Crystal & Space group & System & Functional & Remark & Result \\
\hline
β-silicon carbide & - & point defect Co_i, lowest-energy state along the hop path & hybrid DFT (HSE06) & not checked against measurements & defect relaxation volume in charge state +1 at E_F = E_VBM 9.8 Å^3; relaxation volume in charge state +1 with the Fermi level at the conduction band minimum 9.4 Å^3 \\
germanium & - & point defect O_i, lowest-energy state along the hop path & hybrid DFT (HSE06) & the same calculation in r2SCAN missed its lab check & relaxation volume in charge state 0 14.0 Å^3 \\
nickel disilicide & Fm-3m & V_Ni–O complex, oxygen with 2 Si in its first coordination shell & DFT (r2SCAN) & rough, from a coarse k-mesh & relaxation volume ΔV_rel 3.6 Å^3 \\
indium phosphide & - & point defect Ag_In, most stable geometry for each charge state & hybrid DFT (HSE06) & - & defect relaxation volume in charge state -2 at E_F = E_VBM -3.3 Å^3; relaxation volume in charge state -2 with the Fermi level at the conduction band minimum -31.7 Å^3; rate of change of the formation energy with equibiaxial tensile strain in (001), charge -2, Fermi level at the top of the valence band 13 meV/%; strain derivative of the defect formation energy under uniaxial tension along [110], charge state -2, Fermi level at the VBM 7 meV/% \\
aluminum nitride & - & V_N–Ca_Al, most stable geometry for each charge state & DFT (r2SCAN) & not checked against measurements & defect relaxation volume in charge state +2 at E_F = E_VBM 13.3 Å^3; relaxation volume in charge state +2 with the Fermi level at the conduction band minimum 26.8 Å^3; rate of change of the formation energy with equibiaxial tensile strain in (001), charge +2, Fermi level at the top of the valence band -140 meV/%; lowest slope of formation energy vs. tensile strain among defect orientations, uniaxial stress along [100], charge +2, Fermi level at the valence band maximum -52 meV/%; formation energy change per unit tensile strain under [100] uniaxial stress, highest value over orientations, q = +2, E_F at the valence band maximum -49 meV/% \\
aluminum arsenide & - & V_Al–Ti_Al, lowest-energy state along the hop path & DFT (PBEsol) & not checked against measurements & defect relaxation volume in charge state -2 at E_F = E_VBM -12.9 Å^3; relaxation volume in charge state -2 with the Fermi level at the conduction band minimum -5.5 Å^3 \\
ditantalum nitride & P-31m & V_Ta–S complex, S with 5 Ta and 1 N neighbors, host N shifted to off-lattice positions & DFT (r2SCAN) & rough, from a coarse k-mesh & relaxation volume ΔV_rel 5.3 Å^3 \\
hafnium oxide & Pca21 & Ti_Hf–Sr_Hf, most stable geometry for each charge state & hybrid DFT (HSE06) & the pair may not be bound; not checked against measurements & defect relaxation volume in charge state -4 at E_F = E_VBM 19.7 Å^3; relaxation volume in charge state -4 with the Fermi level at the conduction band minimum 14.1 Å^3 \\